[r2SCAN on r2SCAN+rVV10 geometries] α-cristobalite SiO2(101) with 2.4 OSiMe3 and 2.4 OH per nm², O atom (in a molecule with no bond to the surface; bonded to H and C; donating an H bond to O) of intact adsorbed tBuCOOH, coverage 0.61 per nm² (remark: one of several forms of this termination; at best metastable, as a reacted form is lower): net Bader charge of the oxygen atom in the ground state = -1.24 e, Bader atomic charge q(O) in the core-hole final state, hole charge counted = -0.76 e, screening electrons gained by the adsorbate with the core hole (Bader count, which overstates charge transfer) = 0.09
[r2SCAN] baddeleyite-type HfO2, F_O-Ti_Hf, charge +1, on the O site with 3 Hf at 2.04 to 2.14 Å: Bader effective charge of an individual O atom at a distance of 2.0 Å from the defect center = -1.25 e, Bader effective charge of an individual O atom at a distance of 2.1 Å from the defect center = -1.21 e, Bader effective charge of an individual O atom at a distance of 2.2 Å from the defect center = -1.30 e, Bader effective charge of an individual O atom at a distance of 2.4 Å from the defect center = -1.32 e, Bader effective charge of an individual Hf atom at a distance of 2.7 Å from the defect center = 2.66 e, Bader effective charge of an individual O atom at a distance of 2.9 Å from the defect center = -1.28 e